| crystal | system | functional | remark | Bader charge of the attacked Sn [e] | Bader charge of the leaving O [e] | Bader charge of the molecule's N [e] | Bader charge of the transferred H [e] |
|---|---|---|---|---|---|---|---|
| non-crystalline SnO₂ | reaction Sn-O + NH3 → Sn-NH2 + H-O of one molecule with one Sn-O bond, at one 2.06 Å bond picked as typical, with the attacked Sn bonded to 5 O, and the leaving O to 3 Sn at angles of 119° and 131° to the bond, in the product | r²SCAN+rVV10 | a learned potential made the glass; other bonds change too | 2.52 | -1.33 | -1.33 | 0.64 |